Compound & Space group & Case & Functional & Band gap by HSE06 with 15% exact exchange [eV] \\
\hline
Ta2VSe6 & C2/m & share: 15 & HSE06 with 15% exact exchange & 0.13 \\